{"compound": "monoclinic Hg2As3Br (110)", "space_group": "C2/c, monoclinic", "system": "12.1 Å thick film", "method": "PBEsol", "ionization energy [eV]": 5.56}
{"compound": "orthorhombic Y2Se3 (001)", "space_group": "Fddd, orthorhombic", "system": "12.1 Å thick film", "method": "r2SCAN", "ionization energy [eV]": 5.48}